{"formula": "Sn2IrRhBa", "sg": "P4/nmm", "xc": "r2SCAN meta-GGA", "density of states at the Fermi level with spin-orbit coupling [per eV per atom]": 0.64}